Relaxed structures from a DFT study of interstitial H near the interface of HfSiO4 on Si(001)

They can include metastable forms and reference structures, such as a clean host or a free molecule. Learned potentials proposed many of the starting structures, and made any amorphous part.

A periodic cell (H5Hf19O88Si123, net moment 1 μB), relaxed in r2SCAN:
235
Lattice="10.8885 0 0 0 10.8885 0 -1.2979 0.0441 32.6726" pbc="T T T"
O 3.582 6.834 0.049
O 1.105 3.919 0.145
O 9.271 1.507 0.198
H 8.09 5.488 0.167
Si 0.221 5.271 0.429
Si 4.821 5.796 0.426
Si 5.626 10.268 0.453
Si 8.05 2.535 0.554
Si 7.412 8.659 0.642
Si 10.347 0.377 0.693
Si 2.544 7.94 0.718
Si 2.24 2.904 0.772
Si 8.898 4.661 1.133
Si 6.484 1.266 1.773
Si 6.4 6.916 1.839
Si 3.833 4.169 1.891
Si 3.833 9.546 1.854
Si 9.183 9.587 1.873
Si 1.045 1.4 2.067
Si 1.093 6.74 2.054
Si 5.178 2.703 3.146
Si 7.866 5.529 3.095
Si 10.556 8.191 3.217
Si 2.473 10.879 3.249
Si 7.845 0.03 3.28
Si 5.082 8.183 3.308
Si 10.634 2.74 3.419
Si 2.497 5.444 3.378
Si 6.567 4.089 4.49
Si 3.806 1.397 4.581
Si 9.196 6.829 4.564
Si 1.074 9.526 4.581
Si 6.489 9.544 4.631
Si 9.197 1.391 4.651
Si 1.086 4.121 4.704
Si 3.803 6.831 4.713
Si 5.219 5.432 5.941
Si 5.142 0.037 5.972
Si 10.61 0.013 5.95
Si 2.449 2.716 5.997
Si 7.863 2.774 5.969
Si 10.569 5.5 5.97
Si 2.41 8.197 6.005
Si 7.857 8.17 5.966
Si 1.069 1.362 7.345
Si 6.51 1.399 7.319
Si 3.829 4.1 7.31
Si 9.232 4.12 7.339
Si 1.044 6.838 7.339
Si 6.525 6.803 7.35
Si 9.241 9.539 7.303
Si 3.782 9.567 7.348
Si 7.877 0.017 8.65
Si 2.441 5.467 8.646
Si 2.427 0.021 8.725
Si -0.292 2.744 8.69
Si 5.168 2.752 8.685
Si 7.884 5.461 8.726
Si -0.301 8.197 8.689
Si 5.147 8.182 8.693
Si 3.819 1.401 10.043
Si 9.211 1.372 10.031
Si 1.102 4.113 10.026
Si 3.767 6.819 10.047
Si 6.536 9.549 10.039
Si 6.507 4.096 10.077
Si 9.245 6.846 10.062
Si 1.058 9.529 10.066
Si 5.18 0.036 11.39
Si 7.846 2.701 11.425
Si 2.488 2.781 11.391
Si -0.256 5.485 11.379
Si 5.136 5.474 11.413
Si 2.416 8.167 11.435
Si 7.88 8.191 11.43
Si -0.323 10.896 11.383
Si 1.099 1.379 12.635
Si 9.244 4.113 12.668
Si 3.827 9.556 12.723
Si 3.825 4.123 12.832
Si 1.065 6.805 12.829
Si 6.489 6.832 12.772
Si 9.227 9.559 12.806
Si 6.485 1.355 12.851
Si -0.233 2.755 13.933
Si 2.437 0.041 14.007
Si 7.85 5.4 14.046
Si 5.164 8.246 14.146
Si 5.149 2.746 14.243
Si 2.465 5.476 14.209
Si -0.325 8.175 14.169
Si 7.846 10.865 14.215
Si 9.315 1.449 15.299
Si 1.051 4.036 15.421
Si 9.085 6.822 15.434
Si 1.148 9.566 15.406
Si 3.664 1.379 15.506
Si 6.6 4.075 15.579
Si 3.853 6.871 15.554
Si 6.52 9.495 15.688
Si -0.131 0.196 16.612
Si -0.501 5.302 16.586
Si 5.621 5.875 16.718
Si 8.355 2.969 16.797
Si 2.734 8.527 16.824
Si 4.896 10.789 16.824
Si 2.013 2.445 16.887
Si 7.319 7.543 16.887
O 9.358 4.205 17.254
O 0.898 1.276 17.379
O 3.848 9.639 17.525
H 9.977 10.334 17.626
O 0.324 6.182 17.671
O 5.357 0.819 18.107
O 8.2 2.04 18.099
H 5.249 5.52 18.109
O 2.069 8.209 18.285
O 2.382 2.983 18.367
O 7.627 7.535 18.499
Hf 0.58 7.163 19.314
O 3.148 0.639 19.615
Si 4.781 0.996 19.604
O -0.316 0.447 19.832
O 9.909 8.56 19.767
Hf 3.192 9.412 19.892
Hf 8.836 1.718 19.953
Hf 1.514 2.094 19.973
O 9.809 5.88 20.002
O -0.119 3.257 20.138
O 4.154 7.728 20.078
O 5.088 2.443 20.228
O 4.333 5.041 20.248
O 7.51 0.379 20.293
O 1.945 6.246 20.321
O 1.267 9.21 20.345
O 8.319 3.634 20.446
Hf 8.238 7.283 20.361
Si -0.234 9.839 20.504
O 5.2 10.532 20.466
Si 9.71 4.383 20.716
Si 3.517 6.366 20.729
Si 4.238 3.614 21.006
O 2.696 3.167 21.086
O 7.594 8.981 21.265
Si 6.621 10.357 21.435
O 7.04 6.221 21.651
O 1.386 0.943 21.877
O 3.172 9.758 22.047
O 9.337 1.659 22.098
O -0.632 9.901 22.065
O 9.96 4.726 22.291
O 3.624 6.571 22.309
O 9.292 7.354 22.34
O 4.9 3.874 22.497
O 6.919 0.563 22.645
O 5.735 9.241 22.604
Si 2.67 0.295 22.704
O 3.835 1.357 22.903
Si 8.024 1.663 23.114
Si 9.658 6.03 23.217
Hf 7.342 7.993 23.187
Hf -0.177 0.391 23.306
Hf 6.548 5.03 23.324
Hf 4.132 8.188 23.324
O 7.342 3.104 23.365
O 5.734 6.96 23.899
O 8.246 5.892 24.049
O 2.079 7.993 24.008
O 1.858 10.899 24.093
Hf 4.573 2.674 24.198
O 0.038 6.187 24.18
O 8.911 0.984 24.34
O 7.845 9.124 24.654
Si 1.344 6.817 24.871
O -0.223 10.007 24.941
O 5.672 1.274 24.988
O 5.618 4.381 25.151
O 2.441 5.659 25.188
O 3.975 9.201 25.171
O 3.006 3.108 25.322
Hf 1.758 9.428 25.71
Hf 8.873 10.305 25.777
Si 2.525 4.39 26.192
O 0.977 7.675 26.196
Si 5.915 1.087 26.553
Si 4.536 9.265 26.697
O 7.456 0.672 26.881
O -1.028 1.17 26.921
O 1.063 4.279 26.915
O 5.672 8.171 27.067
O 5.064 10.731 27.083
O 5.612 2.494 27.246
Hf 5.704 4.422 27.205
O 1.254 10.661 27.179
O 3.584 4.627 27.427
O 8.992 9.171 27.397
O 3.174 9.09 27.537
O 7.619 4.709 27.747
Si 0.242 0.782 27.793
O 1.146 2.026 28.39
Hf 8.44 1.076 28.628
Si 5.815 7.662 28.627
O 5.184 6.163 28.651
Hf 0.601 4.103 28.763
O 9.577 3.188 28.874
Si 8.49 8.888 28.899
Si 8.644 4.573 28.994
O 7.401 7.676 28.999
O -0.553 0.283 29.149
O 3.541 0.86 29.076
O -0.928 5.592 29.064
O 5.234 3.809 29.465
O 7.863 10.266 29.458
Si 2.313 1.714 29.587
O 7.141 2.046 29.643
O 1.639 5.739 29.591
O 4.936 8.593 29.594
Hf 3.679 5.067 29.687
Hf 3.368 9.791 29.667
O -1.068 8.515 29.814
O 2.405 3.329 29.894
O 1.627 8.8 29.927
Si 6.508 3.332 30.345
O 7.707 4.472 30.334
Hf 0.224 7.05 30.37
O 1.569 0.705 30.626
Hf 0.196 10.131 30.748
O 3.982 5.401 31.583
O 3.844 10.273 31.574
O -0.852 6.11 31.694
O 5.995 2.973 31.822
H 6.524 8.28 31.947
O -1.064 10.839 32.031
O 0.407 8.464 32.058
H 1.615 2.26 32.325

A periodic cell (H5Hf19O88Si123, charge -1), relaxed in r2SCAN:
235
Lattice="10.8885 0 0 0 10.8885 0 -1.2979 0.0441 32.6726" pbc="T T T"
O 9.254 1.44 0.14
O 1.255 3.956 0.059
O 3.655 6.862 0.088
H 7.801 5.872 0.281
Si 4.864 5.779 0.422
Si 0.269 5.217 0.47
Si 5.606 10.266 0.482
Si 8.113 2.515 0.637
Si 7.468 8.755 0.562
Si 10.359 0.37 0.714
Si 2.587 7.945 0.742
Si 2.328 2.919 0.775
Si 6.88 6.615 1.289
Si 9.359 4.181 1.737
Si 6.484 1.267 1.781
Si 3.863 4.21 1.94
Si 3.871 9.516 1.911
Si 9.19 9.61 1.911
Si 1.075 1.432 2.047
Si 1.121 6.743 2.059
Si 7.934 5.503 3.09
Si 2.487 0.011 3.233
Si 5.202 2.724 3.165
Si 5.242 8.052 3.173
Si 10.571 8.196 3.222
Si 7.842 0.044 3.31
Si 10.604 2.847 3.29
Si 2.519 5.475 3.421
Si 6.569 4.138 4.502
Si 3.814 1.412 4.583
Si 9.225 1.451 4.609
Si 9.199 6.847 4.573
Si 6.452 9.517 4.587
Si 1.087 9.552 4.575
Si 1.084 4.128 4.691
Si 3.858 6.912 4.675
Si 10.61 0.054 5.922
Si 5.204 5.474 5.934
Si 5.159 0.043 5.953
Si 2.448 2.737 5.987
Si 7.878 2.807 5.955
Si 10.579 5.516 5.968
Si 2.427 8.218 5.989
Si 7.852 8.203 5.951
Si 1.075 1.379 7.338
Si 6.517 1.422 7.298
Si 3.825 4.127 7.299
Si 9.239 4.144 7.34
Si 6.532 6.825 7.342
Si 1.053 6.866 7.327
Si 3.789 9.589 7.34
Si 9.242 9.573 7.28
Si 7.879 0.043 8.638
Si 2.441 5.491 8.641
Si 2.432 0.039 8.719
Si -0.287 2.763 8.686
Si 5.172 2.776 8.668
Si 7.887 5.484 8.724
Si -0.302 8.224 8.671
Si 5.152 8.203 8.687
Si 3.824 1.425 10.032
Si 9.212 1.392 10.027
Si 1.103 4.136 10.023
Si 3.771 6.839 10.043
Si 6.539 9.572 10.032
Si 6.506 4.116 10.071
Si 9.247 6.875 10.054
Si 1.059 9.547 10.058
Si -0.323 0.025 11.379
Si 5.181 0.057 11.384
Si 7.845 2.721 11.421
Si 2.49 2.801 11.386
Si -0.257 5.508 11.373
Si 5.135 5.492 11.412
Si 2.416 8.185 11.431
Si 7.88 8.212 11.427
Si 1.099 1.397 12.631
Si 9.243 4.134 12.665
Si 3.826 9.577 12.72
Si 6.483 1.373 12.85
Si 3.825 4.14 12.831
Si 1.065 6.824 12.828
Si 6.488 6.851 12.77
Si 9.227 9.577 12.806
Si -0.234 2.772 13.931
Si 2.434 0.058 14.007
Si 7.848 5.417 14.046
Si 5.161 8.264 14.145
Si 5.146 2.761 14.245
Si 2.461 5.491 14.209
Si -0.327 8.191 14.171
Si 7.844 10.882 14.217
Si 9.315 1.466 15.299
Si 1.049 4.049 15.425
Si 9.082 6.837 15.439
Si 1.146 9.582 15.41
Si 3.66 1.393 15.513
Si 6.597 4.089 15.581
Si 3.85 6.886 15.553
Si 6.516 9.51 15.692
Si -0.134 0.212 16.616
Si -0.508 5.312 16.587
Si 5.617 5.89 16.718
Si 8.352 2.98 16.8
Si 2.729 8.537 16.827
Si 4.888 10.799 16.83
Si 2.007 2.459 16.897
Si 7.314 7.557 16.892
O 9.354 4.215 17.262
O 0.891 1.29 17.396
O 3.841 9.648 17.539
H 9.972 10.352 17.63
O 0.314 6.189 17.68
O 5.345 0.827 18.119
O 8.196 2.051 18.106
H 5.244 5.538 18.111
O 2.063 8.215 18.292
O 2.372 2.993 18.382
O 7.615 7.544 18.51
Hf 0.567 7.173 19.318
O 3.133 0.643 19.624
Si 4.766 1 19.613
O -0.33 0.453 19.843
O 9.896 8.566 19.777
Hf 3.18 9.415 19.892
Hf 8.821 1.723 19.961
Hf 1.497 2.094 19.977
O 9.795 5.886 20.011
O -0.134 3.261 20.148
O 4.138 7.73 20.096
O 5.072 2.446 20.239
O 7.492 0.386 20.302
O 4.312 5.042 20.256
O 1.927 6.253 20.331
O 1.254 9.219 20.347
Hf 8.222 7.288 20.371
O 8.304 3.639 20.452
Si -0.247 9.845 20.515
O 5.184 10.536 20.475
Si 9.695 4.389 20.722
Si 3.498 6.368 20.741
Si 4.219 3.616 21.015
O 2.678 3.165 21.098
O 7.582 8.988 21.277
Si 6.604 10.361 21.445
O 7.024 6.224 21.659
O 1.369 0.944 21.892
O 9.318 1.659 22.109
O 3.153 9.757 22.056
O -0.645 9.902 22.075
O 9.939 4.729 22.298
O 3.606 6.566 22.322
O 9.275 7.358 22.352
O 4.883 3.876 22.505
O 5.72 9.244 22.609
Si 2.649 0.292 22.719
O 6.899 0.569 22.654
O 3.822 1.347 22.916
Si 8.007 1.666 23.128
Si 9.639 6.032 23.225
Hf 7.327 8.002 23.202
Hf -0.197 0.387 23.327
Hf 6.528 5.035 23.338
Hf 4.113 8.192 23.329
O 7.325 3.108 23.372
O 5.718 6.964 23.906
O 2.066 7.986 24.023
O 8.229 5.896 24.059
O 1.838 10.895 24.109
Hf 4.56 2.671 24.205
O 0.023 6.183 24.183
O 8.891 0.99 24.357
O 7.824 9.139 24.664
Si 1.328 6.81 24.88
O 5.664 1.287 25.011
O -0.251 10.009 24.955
O 5.601 4.376 25.162
O 2.419 5.646 25.195
O 3.968 9.207 25.162
O 2.982 3.095 25.311
Hf 1.741 9.419 25.74
Hf 8.851 10.311 25.811
Si 2.5 4.371 26.194
O 0.952 7.665 26.203
Si 5.894 1.086 26.578
Si 4.515 9.261 26.695
O 7.428 0.669 26.92
O 1.042 4.257 26.916
O 9.814 1.155 26.955
O 5.649 8.165 27.061
O 5.039 10.726 27.086
Hf 5.692 4.416 27.223
O 1.178 10.614 27.215
O 5.596 2.485 27.288
O 3.565 4.594 27.421
O 8.972 9.153 27.409
O 3.139 9.088 27.51
O 7.611 4.704 27.723
Si 0.187 0.757 27.831
O 1.107 2.001 28.392
O 5.169 6.136 28.62
Si 5.79 7.639 28.618
Hf 8.389 1.085 28.688
Hf 0.573 4.089 28.77
O 9.546 3.192 28.878
Si 8.464 8.874 28.913
Si 8.627 4.587 28.981
O -0.946 5.598 29.049
O 7.375 7.66 28.992
O 3.509 0.837 29.066
O -0.608 0.283 29.194
O 5.239 3.806 29.523
O 7.819 10.25 29.459
Si 2.282 1.689 29.582
O 1.591 5.717 29.606
O 4.895 8.556 29.581
Hf 3.643 5.03 29.677
Hf 3.348 9.778 29.705
O 7.144 2.067 29.767
O -1.098 8.499 29.834
O 2.378 3.305 29.872
O 1.614 8.787 29.924
O 7.704 4.539 30.319
Si 6.525 3.393 30.428
Hf 0.169 7.012 30.415
O 1.547 0.685 30.627
Hf 0.187 10.096 30.769
O 3.871 5.325 31.549
O 3.832 10.269 31.585
O -0.944 6.085 31.723
H 6.669 8.696 31.831
O 6.099 3.166 31.956
O 0.423 8.413 32.062
O -1.053 10.781 32.065
H 1.764 2.258 32.373

A periodic cell (H5Hf19O88Si123, charge -1), relaxed in r2SCAN:
235
Lattice="10.8885 0 0 0 10.8885 0 -1.2979 0.0441 32.6726" pbc="T T T"
O 9.248 1.451 0.146
O 1.218 3.963 0.078
O 3.598 6.851 0.069
Si 7.513 8.646 0.369
Si 0.255 5.244 0.469
Si 4.858 5.835 0.457
Si 5.691 10.211 0.456
Si 8.099 2.514 0.635
Si 10.331 0.345 0.705
Si 2.562 7.96 0.739
Si 2.294 2.915 0.769
Si 9.32 4.21 1.731
Si 6.494 7.012 1.747
Si 6.469 1.254 1.763
Si 3.854 9.577 1.85
Si 9.119 9.57 1.85
Si 3.857 4.2 1.91
Si 1.034 1.435 2.042
Si 1.099 6.766 2.063
Si 5.2 2.723 3.147
Si 7.866 5.554 3.053
Si 2.462 0.025 3.227
Si 10.536 8.226 3.201
Si 7.861 0.056 3.269
Si 10.571 2.869 3.288
Si 5.124 8.179 3.266
Si 2.502 5.467 3.388
Si 6.563 4.141 4.484
Si 9.185 6.852 4.547
Si 3.804 1.421 4.567
Si 9.208 1.46 4.605
Si 1.065 9.56 4.562
Si 6.493 9.569 4.604
Si 1.072 4.134 4.678
Si 3.815 6.875 4.697
Si 5.143 0.059 5.95
Si 10.602 0.068 5.914
Si 7.87 2.821 5.948
Si 5.21 5.469 5.936
Si 2.438 2.743 5.975
Si 10.566 5.526 5.95
Si 2.408 8.235 5.983
Si 7.856 8.204 5.951
Si 1.067 1.39 7.331
Si 6.512 1.433 7.291
Si 3.816 4.13 7.292
Si 9.23 4.157 7.332
Si 6.524 6.837 7.341
Si 1.041 6.873 7.316
Si 3.781 9.597 7.335
Si 9.24 9.585 7.276
Si 7.874 0.052 8.633
Si 2.434 5.5 8.632
Si 2.425 0.051 8.713
Si -0.294 2.775 8.678
Si 5.164 2.782 8.664
Si 7.883 5.497 8.72
Si -0.305 8.237 8.666
Si 5.144 8.213 8.684
Si 3.818 1.433 10.03
Si 9.207 1.403 10.021
Si 1.098 4.146 10.016
Si 3.763 6.848 10.037
Si 9.244 6.887 10.048
Si 6.533 9.583 10.027
Si 6.502 4.125 10.063
Si 1.055 9.559 10.055
Si -0.326 0.037 11.374
Si 5.176 0.068 11.381
Si 7.841 2.731 11.415
Si 2.485 2.812 11.382
Si -0.261 5.519 11.368
Si 5.131 5.502 11.404
Si 2.413 8.196 11.427
Si 7.877 8.224 11.42
Si 1.096 1.409 12.628
Si 9.24 4.145 12.66
Si 3.823 9.586 12.717
Si 6.48 1.384 12.845
Si 3.822 4.152 12.826
Si 1.061 6.834 12.823
Si 6.486 6.861 12.763
Si 9.223 9.589 12.8
Si -0.236 2.785 13.928
Si 2.433 0.07 14.004
Si 7.846 5.429 14.042
Si 5.161 8.275 14.141
Si 5.145 2.774 14.241
Si 2.46 5.503 14.205
Si -0.33 8.203 14.165
Si 7.841 10.894 14.212
Si 9.312 1.478 15.295
Si 1.049 4.062 15.422
Si 9.081 6.849 15.434
Si 1.145 9.592 15.405
Si 3.66 1.405 15.508
Si 6.597 4.101 15.578
Si 3.849 6.899 15.55
Si 6.516 9.521 15.689
Si -0.136 0.223 16.609
Si -0.506 5.326 16.584
Si 5.617 5.903 16.715
Si 8.353 2.992 16.799
Si 2.73 8.552 16.825
Si 4.89 10.814 16.826
Si 2.007 2.469 16.893
Si 7.316 7.569 16.892
O 9.354 4.229 17.257
O 0.891 1.3 17.382
O 3.843 9.663 17.532
H 9.97 10.365 17.625
O 0.316 6.205 17.675
O 5.35 0.841 18.115
O 8.202 2.064 18.104
H 5.243 5.549 18.107
O 2.066 8.23 18.289
O 2.374 3.001 18.378
O 7.622 7.555 18.507
Hf 0.575 7.183 19.316
O 3.143 0.658 19.625
Si 4.776 1.014 19.611
O -0.318 0.464 19.841
O 9.907 8.578 19.775
Hf 3.189 9.43 19.896
Hf 8.833 1.735 19.96
Hf 1.51 2.11 19.984
O 9.805 5.898 20.01
O -0.123 3.275 20.148
O 4.148 7.744 20.088
O 5.083 2.459 20.24
O 7.504 0.397 20.3
O 4.328 5.056 20.258
O 1.94 6.263 20.324
O 8.314 3.65 20.449
Hf 8.232 7.3 20.371
O 1.264 9.228 20.351
Si -0.236 9.856 20.514
O 5.196 10.549 20.472
Si 9.704 4.401 20.722
Si 3.511 6.382 20.738
Si 4.234 3.631 21.02
O 2.692 3.183 21.098
O 7.595 9.001 21.275
Si 6.616 10.374 21.444
O 7.039 6.235 21.659
O 1.382 0.959 21.891
O 9.33 1.673 22.105
O 3.167 9.775 22.055
O -0.635 9.916 22.074
O 9.949 4.742 22.297
O 3.616 6.584 22.317
O 9.289 7.372 22.349
O 4.897 3.891 22.51
O 5.733 9.258 22.607
Si 2.664 0.309 22.721
O 6.911 0.584 22.652
O 3.832 1.369 22.919
Si 8.021 1.679 23.125
Si 9.655 6.046 23.224
Hf 7.341 8.015 23.201
Hf -0.184 0.4 23.328
Hf 6.544 5.047 23.344
Hf 4.127 8.206 23.331
O 7.341 3.123 23.373
O 5.732 6.977 23.904
O 2.083 8.002 24.023
O 8.245 5.913 24.059
O 1.852 10.91 24.108
Hf 4.569 2.69 24.215
O 0.042 6.195 24.177
O 8.905 1.003 24.352
O 7.838 9.154 24.66
Si 1.342 6.827 24.882
O 5.669 1.299 25.015
O -0.237 10.022 24.951
O 5.616 4.39 25.168
O 2.438 5.668 25.204
O 3.988 9.222 25.161
O 2.999 3.119 25.329
Hf 1.762 9.434 25.742
Hf 8.868 10.324 25.809
Si 2.522 4.399 26.21
O 0.959 7.683 26.2
Si 5.907 1.096 26.581
Si 4.528 9.267 26.698
O 7.447 0.687 26.912
O -1.051 1.174 26.944
O 1.062 4.289 26.93
O 5.653 8.161 27.063
O 5.063 10.729 27.091
Hf 5.703 4.428 27.233
O 1.211 10.654 27.2
O 5.607 2.498 27.289
O 3.584 4.624 27.44
O 8.986 9.165 27.404
O 3.145 9.1 27.501
O 7.63 4.715 27.719
Si 0.215 0.788 27.821
O 1.136 2.028 28.396
Si 5.805 7.656 28.627
Hf 8.413 1.093 28.678
O 5.188 6.151 28.652
Hf 0.605 4.109 28.784
O 9.578 3.198 28.863
Si 8.482 8.884 28.91
Si 8.657 4.59 28.967
O 7.391 7.673 28.988
O 3.534 0.856 29.072
O -0.919 5.605 29.052
O -0.581 0.3 29.179
O 5.254 3.816 29.529
O 7.845 10.264 29.454
Si 2.309 1.709 29.589
O 1.625 5.732 29.637
O 4.908 8.587 29.571
Hf 3.679 5.061 29.726
Hf 3.359 9.797 29.716
O 7.15 2.055 29.756
O -1.077 8.511 29.824
O 2.41 3.323 29.895
O 1.622 8.795 29.936
O 7.738 4.511 30.303
Si 6.545 3.383 30.416
Hf 0.191 7.035 30.424
O 1.562 0.699 30.62
Hf 0.193 10.119 30.764
O 3.966 5.407 31.598
O 3.817 10.279 31.588
O -0.938 6.104 31.722
O 6.112 3.18 31.947
O -1.053 10.815 32.047
O 0.402 8.444 32.067
H 6.928 5.653 32.212
H 6.815 6.393 32.17
H 1.705 2.258 32.351

A periodic cell (H5Hf19O88Si123, charge -1), relaxed in r2SCAN:
235
Lattice="10.8885 0 0 0 10.8885 0 -1.2979 0.0441 32.6726" pbc="T T T"
O 1.141 3.957 0.087
O 9.215 1.467 0.168
Si 4.757 6.218 0.19
Si 0.181 5.231 0.495
Si 5.654 10.245 0.482
Si 8.053 2.519 0.643
Si 10.361 0.405 0.661
Si 2.389 7.887 0.697
Si 7.448 8.634 0.682
Si 2.298 2.974 0.753
Si 6.444 1.267 1.789
Si 9.288 4.179 1.764
Si 3.88 4.345 1.771
Si 6.487 6.807 1.809
Si 3.834 9.436 1.792
Si 9.211 9.609 1.872
Si 1.078 1.438 2.017
Si 1.031 6.72 2.122
Si 5.14 2.791 3.084
Si 7.905 5.499 3.152
Si 2.48 10.857 3.179
Si 7.857 0.054 3.273
Si 10.588 2.839 3.281
Si 5.152 8.121 3.254
Si 10.532 8.21 3.256
Si 2.512 5.436 3.365
Si 3.805 1.411 4.513
Si 6.548 4.092 4.504
Si 9.227 1.437 4.604
Si 9.197 6.835 4.606
Si 1.089 9.546 4.57
Si 6.495 9.541 4.595
Si 1.082 4.116 4.671
Si 3.82 6.839 4.686
Si 10.615 0.045 5.919
Si 5.145 0.052 5.922
Si 5.208 5.441 5.941
Si 2.439 2.708 5.956
Si 7.872 2.778 5.953
Si 10.594 5.502 5.97
Si 2.431 8.212 5.982
Si 7.847 8.184 5.971
Si 1.074 1.37 7.334
Si 6.518 1.396 7.294
Si 3.817 4.093 7.287
Si 9.238 4.129 7.329
Si 1.069 6.847 7.325
Si 6.519 6.811 7.35
Si 3.795 9.585 7.325
Si 9.249 9.561 7.279
Si 7.881 0.023 8.639
Si 2.45 5.468 8.639
Si 2.433 0.027 8.71
Si -0.288 2.751 8.681
Si 5.171 2.753 8.661
Si 7.889 5.469 8.717
Si -0.292 8.209 8.664
Si 5.147 8.196 8.686
Si 3.826 1.407 10.03
Si 9.214 1.378 10.023
Si 1.105 4.12 10.02
Si 3.773 6.823 10.04
Si 9.254 6.858 10.045
Si 6.542 9.555 10.033
Si 6.508 4.098 10.061
Si 1.065 9.534 10.054
Si 5.184 0.041 11.383
Si 7.848 2.706 11.417
Si 2.493 2.786 11.383
Si -0.253 5.493 11.37
Si 5.142 5.478 11.406
Si 2.418 8.169 11.429
Si 7.887 8.194 11.422
Si -0.318 10.9 11.374
Si 1.105 1.382 12.63
Si 9.248 4.119 12.662
Si 3.831 9.559 12.718
Si 6.487 1.359 12.846
Si 3.83 4.126 12.827
Si 1.068 6.808 12.825
Si 6.497 6.833 12.768
Si 9.233 9.562 12.8
Si -0.228 2.758 13.929
Si 2.441 0.043 14.005
Si 7.856 5.402 14.047
Si 5.169 8.247 14.143
Si 5.153 2.749 14.242
Si 2.468 5.477 14.206
Si -0.322 8.176 14.167
Si 7.849 10.867 14.211
Si 9.319 1.45 15.294
Si 1.057 4.035 15.423
Si 9.09 6.823 15.438
Si 1.153 9.565 15.405
Si 3.668 1.379 15.509
Si 6.606 4.073 15.581
Si 3.857 6.873 15.552
Si 6.524 9.495 15.689
Si -0.13 0.194 16.607
Si -0.496 5.3 16.587
Si 5.625 5.876 16.717
Si 8.362 2.964 16.802
Si 2.737 8.526 16.828
Si 4.898 10.787 16.827
Si 2.014 2.441 16.895
Si 7.324 7.543 16.894
O 9.363 4.202 17.257
O 0.898 1.272 17.377
O 3.851 9.637 17.529
H 9.978 10.335 17.623
O 0.328 6.176 17.678
O 5.359 0.813 18.115
O 8.215 2.035 18.106
H 5.251 5.522 18.109
O 2.07 8.207 18.29
O 2.379 2.971 18.38
O 7.63 7.531 18.508
Hf 0.584 7.158 19.32
O 3.152 0.631 19.624
Si 4.784 0.988 19.612
O -0.307 0.439 19.843
O 9.915 8.554 19.775
Hf 3.198 9.405 19.908
Hf 8.842 1.707 19.965
Hf 1.518 2.083 19.992
O 9.813 5.873 20.01
O 4.159 7.718 20.076
O 5.092 2.433 20.238
O -0.112 3.25 20.152
O 7.511 0.371 20.3
O 4.337 5.03 20.257
O 1.952 6.241 20.326
O 8.324 3.624 20.448
Hf 8.24 7.276 20.375
O 1.272 9.2 20.356
Si -0.228 9.83 20.517
O 5.203 10.524 20.475
Si 9.713 4.376 20.723
Si 3.525 6.359 20.735
Si 4.245 3.605 21.02
O 2.704 3.156 21.103
O 7.599 8.976 21.278
Si 6.623 10.35 21.447
O 7.047 6.212 21.658
O 1.393 0.933 21.895
O 9.34 1.644 22.108
O 3.177 9.748 22.059
O -0.628 9.89 22.075
O 9.956 4.718 22.298
O 3.637 6.567 22.312
O 9.297 7.348 22.347
O 4.909 3.864 22.509
O 5.739 9.235 22.615
Si 2.673 0.282 22.727
O 6.919 0.562 22.652
O 3.846 1.335 22.93
Si 8.031 1.652 23.13
Si 9.662 6.024 23.224
Hf 7.35 7.992 23.207
Hf -0.177 0.369 23.334
Hf 6.557 5.021 23.344
Hf 4.137 8.179 23.344
O 7.358 3.101 23.366
O 5.742 6.954 23.911
O 2.087 7.975 24.012
O 8.253 5.893 24.06
O 1.858 10.881 24.111
Hf 4.592 2.663 24.215
O 0.047 6.173 24.179
O 8.912 0.973 24.357
O 7.848 9.13 24.663
Si 1.355 6.797 24.873
O 5.723 1.296 25.013
O -0.23 9.989 24.953
O 5.641 4.369 25.163
O 2.447 5.631 25.178
O 3.975 9.18 25.187
O 3.018 3.086 25.324
Hf 1.766 9.402 25.744
Hf 8.877 10.292 25.823
Si 2.535 4.37 26.197
O 0.986 7.646 26.201
Si 5.928 1.083 26.583
Si 4.528 9.264 26.721
O 7.447 0.627 26.947
O -1.054 1.155 26.941
O 1.082 4.266 26.93
O 5.696 8.201 27.077
O 5.024 10.749 27.064
Hf 5.745 4.42 27.232
O 1.217 10.632 27.188
O 5.654 2.488 27.29
O 3.612 4.609 27.409
O 9.024 9.122 27.403
O 3.16 9.076 27.547
Si 0.222 0.771 27.806
O 7.658 4.698 27.761
O 1.147 2.003 28.386
O 5.213 6.151 28.6
Si 5.843 7.653 28.627
Hf 8.421 1.067 28.706
Hf 0.607 4.086 28.786
O 9.573 3.159 28.9
Si 8.55 8.833 28.919
Si 8.667 4.563 29.027
O 7.429 7.645 28.999
O 3.548 0.827 29.065
O -0.9 5.557 29.132
O -0.564 0.277 29.161
O 5.268 3.811 29.512
O 7.91 10.213 29.476
Si 2.321 1.683 29.579
Hf 3.675 5.053 29.646
O 1.627 5.704 29.616
O 4.953 8.574 29.591
O 7.151 2.03 29.789
O -0.998 8.454 29.814
Hf 3.394 9.78 29.752
O 2.423 3.3 29.876
O 1.684 8.769 30.095
Si 6.534 3.367 30.43
O 7.727 4.498 30.354
O 1.589 0.666 30.615
Hf 0.254 6.976 30.578
Hf 0.184 10.106 30.754
O 3.954 5.537 31.472
O 3.948 10.353 31.581
O -1.061 6.127 31.776
O -1.077 0.044 31.964
O 6.066 3.177 31.956
H 6.557 8.301 31.972
O 0.186 8.543 32.144
H 1.663 2.302 32.313
O 1.773 6.665 32.465
H 3.757 7.739 32.555
